Simulation summary

[rev-vdW-DF2//r2SCAN+rVV10] silanol-terminated SiO₂(101) in the α-cristobalite structure, αOH = 4.9 OH/nm² (single silanols only), reaction O-Hf(C5H5)(NMe2)2* + H → O-Hf(C5H5)(NMe2)(NMeCH2)* + H2 (hydrogen abstraction by a radical; following O-H* + HfCp(NMe2)3 → O-Hf(C5H5)(NMe2)2* + HNMe2; the grafted Hf is bonded to one O of the surface), 1.63 nm² cell (remark: not checked against measurements): transition-state energy relative to the adsorbed state = -0.03 eV, ETS − E(separated reactants) = -0.15 eV, reverse activation energy from the adsorbed products = 0.70 eV, ΔE‡_overall, largest rise from any state to a subsequent one, desorption step included = 0.05 eV
[HSE] GaN, Niᵢ migration, path: the lowest for long-range travel within one plane, charge +2 (remark: a rival form or path lies close; the supercell may bias an open shell's anisotropy; not checked against measurements): ΔP_min, lowest principal value of the transition-state elastic dipole tensor less the orientational average of the ground-state one (P > 0 for expansion) = 4.8 eV, middle principal value of the elastic dipole difference between the transition state and the orientational average of the ground state, positive for expansion = 6.6 eV, largest principal value of the saddle-point elastic dipole tensor relative to the orientationally averaged ground-state dipole tensor (positive for lattice expansion) = 17.0 eV
[HSE] F on O's site in amorphous InGaZnO4 of low density (5.53 g/cm³), at an O site originally bonded to Ga at 1.90 Å, In at 2.25 Å, In at 2.25 Å, In at 2.32 Å (remark: a learned potential made the glass; not checked against measurements; one site in one model): O-vacancy filling reaction energy vs. ½F₂ (q_empty = 0, q_filled = +1, EF at CBM, favorable below zero) = -3.19 eV, O-vacancy filling reaction energy vs. ½F₂ (q_empty = +2, q_filled = +1, EF at CBM, favorable below zero) = -3.93 eV
[HSE] Mn-substituted m-phase HfO₂ (P21/c) with a Mn cation fraction of 3.12% and a compensating O-vacancy fraction of 1.56%, stress-free, one quasi-random Hf31MnO63 cell (remark: not checked against measurements): min(apc, bpc, cpc) = 5.132 Å, intermediate pseudocubic lattice parameter = 5.172 Å, longest edge of the pseudocubic cell = 5.303 Å
[transition-state theory on rev-vdW-DF2//r2SCAN+rVV10] bare Cu(111) surface, reaction tBuCOOH → O2CtBu* + H* (by O-H scission; tBuCOOH = pivalic acid), 0.88 nm² cell, gas at 10 Pa (remark: this method missed its lab check on sticking probabilities; assumes that the H is carried off): log10(r_net / s⁻¹) per site at 150 °C, competing reactions neglected = 0.1, log10(r_net / s⁻¹) per site at 250 °C, competing reactions neglected = 0.1, log10(r_net / s⁻¹) per site at 350 °C, competing reactions neglected = 0.1, log10(r_net / s⁻¹) per site at 450 °C, competing reactions neglected = 0.2
[transition-state theory with Eckart tunneling on r2SCAN-D4//ωB97X-D3(BJ)] gas-phase ligand-exchange reaction Ti(CH₃)Cl₃ + SiH₂Cl₂ → TiCl₄ + SiH₂ClCH₃ (remark: not checked against measurements): log10 of the high-pressure-limit rate constant (cm³ molecule⁻¹ s⁻¹) at 100 °C = -30.5, log10 of the high-pressure-limit rate constant (cm³ molecule⁻¹ s⁻¹) at 200 °C = -27.5, log10 of the high-pressure-limit rate constant (cm³ molecule⁻¹ s⁻¹) at 300 °C = -25.5, log10 of the high-pressure-limit rate constant (cm³ molecule⁻¹ s⁻¹) at 400 °C = -24.0
[HSE] N₂ molecule at an interstitial site in amorphous InGaZnO with an In:Ga:Zn ratio of 5:1:6, at a site beside a void where it rests at charge 0 as an N2 molecule, with N bonded to no metal, and N bonded to Zn at 2.32 Å, Fermi level at the conduction band minimum, against N2 gas (remark: a learned potential made the glass; not checked against measurements; without dispersion; one site in one model): defect formation energy E^f[X^q] for q = 0 = 1.60 eV
[r2SCAN on r2SCAN+rVV10 geometries] clean (110) surface of RuAl, Cl atom (bonded to Sn, and to Ru of the surface; Cl-Sn 2.78 Å, Cl-surface Ru 2.40 Å) of intact adsorbed SnCl4, coverage 1.00 per nm² (remark: partly dissociated, with a bond stretched by over 18%; at best metastable, as a reacted form is lower): ground-state Bader charge of Cl = -0.57 e, final-state Bader charge of Cl, including the core-hole charge = -0.03 e, increase in the adsorbate's Bader electron population with the core hole (an overestimate of the charge transfer) = 0.61
[r2SCAN+rVV10] Gd/Nb co-substituted Pca2₁ ZrO₂ (Gd on 12.5% of cation sites, Nb on 12.5% of cation sites), stress-free, one quasi-random Zr24Gd4Nb4O64 cell (remark: not checked against measurements; uncertain, as one strain is very soft): Hill average of the bulk modulus, KH = 178 GPa, shear modulus G (VRH) = 96 GPa
[harmonic transition-state theory on optB88-vdW//rev-vdW-DF2] reaction of adsorbed Al(CH₃)₂Cl with adsorbed Ti(CH₃)Cl₃ to give adsorbed Al(CH₃)₂Cl₂ and adsorbed Ti(CH₃)Cl₂ on Al-terminated γ-TiAl(110) (remark: the same calculation in rev-vdW-DF2 missed its lab check on barriers; the saddle is only one stage's, and another may be higher; DFT didn't follow the whole path): log10 of the forward rate constant in s⁻¹ at 200 °C, per site at unit coverages = 6.2, log10 of the forward rate constant in s⁻¹ at 300 °C, per site at unit coverages = 7.6, log10 of the forward rate constant in s⁻¹ at 400 °C, per site at unit coverages = 8.5, log10 of the reverse reaction rate per site in s⁻¹ at unit coverages and 300 °C = 9.4
[PBE0-D3(BJ)//ωB97X-D3(BJ)] gas-phase reaction e + SeOF → SeO + F⁺ + 2e (remark: not checked against measurements): thermodynamic threshold (T = 0 K) = 20.79 eV
[ωB97X-D3(BJ)] gaseous SiHClBrI, name: bromochloroiodosilane: ZPE = 0.356 eV, lowest harmonic vibrational wavenumber = 100 cm-1, highest normal-mode frequency (harmonic) = 2322 cm-1